With r²SCAN+rVV10, we obtain for the reaction Si-CH3 + H2O → Si-OH + CH4 of one molecule with one Si-CH3 bond in hydrogenated amorphous silicon carbonitride (SiCN:H) with 39% H (modelled as Si36N22C28H54) (lowest found in a search over such bonds) (remark: this method missed its lab check on reaction energies; the glass is a bond-switching model) a reaction energy (from the free gas and the empty glass, with the by-product removed to the gas, negative if favourable) of -1.75 eV.